Calculated properties

Li2Nb4O11 (C2/c) by DFT-r2SCAN => bulk modulus 148 GPa
Ba₂O₂₂Ti₁₃ (Cc) by r2SCAN+U => bulk modulus 156 GPa